Relaxed structures from a DFT study of the reaction Cu(P(CH3)3)(acac)* → Cu(acac)* + P(CH3)3* on Al-terminated θ-CuAl2(001) precovered with 5.5 CH3 per nm²

They can include metastable forms and reference structures, such as a clean host or a free molecule. Learned potentials proposed many of the starting structures, and made any amorphous part.

A slab (Al80C10Cu30H30), relaxed in rev-vdW-DF2 with the first 60 atoms held:
150
Lattice="13.5152 0 0 0 13.5152 0 0 0 25" pbc="T T F"
Al 2.275 0.068 6
Al 5.474 0.428 6
Al 13.447 2.275 6
Al 3.131 2.635 6
Al 7.681 2.771 6
Al 10.88 3.131 6
Al 5.338 4.978 6
Al 8.537 5.338 6
Al 13.087 5.474 6
Al 2.771 5.834 6
Al 10.744 7.681 6
Al 0.428 8.041 6
Al 4.978 8.177 6
Al 8.177 8.537 6
Al 2.635 10.384 6
Al 5.834 10.744 6
Al 10.384 10.88 6
Al 0.068 11.24 6
Al 8.041 13.087 6
Al 11.24 13.447 6
Cu 0 0 7.218
Cu 9.461 1.352 7.218
Cu 5.406 2.703 7.218
Cu 1.352 4.055 7.218
Cu 10.812 5.406 7.218
Cu 6.758 6.758 7.218
Cu 2.703 8.109 7.218
Cu 12.164 9.461 7.218
Cu 8.109 10.812 7.218
Cu 4.055 12.164 7.218
Al 3.987 0.924 8.435
Al 7.186 1.284 8.435
Al 11.736 1.419 8.435
Al 1.419 1.779 8.435
Al 9.393 3.627 8.435
Al 12.591 3.987 8.435
Al 3.627 4.122 8.435
Al 6.826 4.482 8.435
Al 1.284 6.33 8.435
Al 4.482 6.69 8.435
Al 9.033 6.826 8.435
Al 12.232 7.186 8.435
Al 6.69 9.033 8.435
Al 9.889 9.393 8.435
Al 0.924 9.529 8.435
Al 4.122 9.889 8.435
Al 12.096 11.736 8.435
Al 1.779 12.096 8.435
Al 6.33 12.232 8.435
Al 9.529 12.591 8.435
Cu 0 0 9.653
Cu 9.461 1.352 9.653
Cu 5.406 2.703 9.653
Cu 1.352 4.055 9.653
Cu 10.812 5.406 9.653
Cu 6.758 6.758 9.653
Cu 2.703 8.109 9.653
Cu 12.164 9.461 9.653
Cu 8.109 10.812 9.653
Cu 4.055 12.164 9.653
Al 5.022 8.245 10.745
Al 5.472 0.431 10.787
Al 13.51 2.244 10.847
Al 7.662 2.798 10.779
Al 10.91 3.112 10.773
Al 8.514 5.325 10.792
Al 13.101 5.501 10.777
Al 10.678 7.734 10.781
Al 0.408 8.053 10.805
Al 2.615 10.436 10.82
Al 0.041 11.265 10.834
Al 8.035 13.051 10.816
Al 11.221 13.338 10.846
Al 5.379 4.955 10.895
Al 2.828 5.779 10.857
Al 8.13 8.594 10.924
Al 5.88 10.804 10.892
Al 2.299 0.073 10.974
Al 3.137 2.616 10.987
Al 10.346 10.849 11.03
Cu 9.43 1.316 12.085
Cu 1.357 4.028 12.149
Cu 10.778 5.391 12.083
Cu 6.788 6.752 12.082
Cu 2.698 8.097 12.097
Cu 12.14 9.476 12.135
Cu 5.392 2.762 12.159
Cu 4.091 12.174 12.157
Cu 0.033 13.505 12.176
Cu 8.1 10.787 12.262
Al 7.102 1.126 12.927
Al 11.668 1.511 12.972
Al 9.194 3.654 12.976
Al 12.53 4.034 13.043
Al 1.16 6.366 13.041
Al 4.522 6.702 12.985
Al 9.088 6.933 12.974
Al 1.017 9.632 12.981
Al 4.326 9.772 12.975
Al 12.182 7.182 13.074
Al 4.396 0.808 13.389
Al 3.562 4.128 13.403
Al 6.628 4.608 13.481
Al 9.979 9.464 13.513
Al 12.627 11.559 13.451
Al 1.931 12.196 13.485
Al 9.034 12.761 13.466
Al 0.809 1.966 13.554
Al 6.881 8.831 13.553
Al 6.214 11.941 13.58
C 4.3 1.162 15.346
C 3.238 4.349 15.37
C 12.42 11.768 15.415
C 9.33 13.171 15.4
C 0.649 1.937 15.549
C 6.683 4.682 15.479
C 6.927 8.409 15.51
C 10.186 9.397 15.503
C 2.232 12.125 15.462
H 10.283 0.182 15.557
H 5.205 1.733 15.606
H 3.436 1.764 15.643
H 3.087 5.425 15.563
C 6.214 11.728 15.573
H 3.282 11.855 15.646
H 8.52 0.343 15.694
H 2.337 3.822 15.71
H 7.411 7.441 15.701
H 12.928 12.686 15.739
H 13.357 1.235 15.811
H 7.685 5.02 15.79
H 11.251 9.327 15.767
H 11.383 11.8 15.757
H 4.289 0.233 15.925
H 0.348 2.934 15.906
H 6.534 3.671 15.892
H 5.939 5.355 15.929
H 5.884 8.341 15.865
H 9.689 8.482 15.857
H 12.91 10.916 15.909
H 1.602 11.325 15.877
H 7.149 11.25 15.896
H 4.088 4.019 15.981
H 5.379 11.121 15.952
H 6.169 12.72 16.047
H 2.012 13.048 16.012
H 1.549 1.633 16.099
H 7.435 9.172 16.112
H 9.752 10.244 16.052
H 9.292 12.302 16.071
